First-principles data

According to transition-state theory on ωB97M-V//r²SCAN+rVV10 with a CCSD(T) cluster correction, the etch step (*O)SiF3 + HF(g) + H2O(g) → *OH + H2O(g) + SiF4(g) (HF breaking the last Si-O back bond, with H2O as the proton's relay; once the site has reacted with 2 HF) on α-cristobalite SiO2(101) with 4.9 single silanols per nm² (1.63 nm² cell) (remark: r2SCAN+rVV10 missed its lab check on barriers; the products lie above the transition state; this method's largest rise lies between other states) has a base-10 logarithm of the forward rate constant in s⁻¹ at 25 °C, with an intermediate as the initial state of -0.8, a base-10 logarithm of the forward rate constant in s⁻¹ at 250 °C, with an intermediate as the initial state of 5.0 and a base-10 logarithm of the forward rate constant in s⁻¹ at 600 °C, with an intermediate as the initial state of 8.1.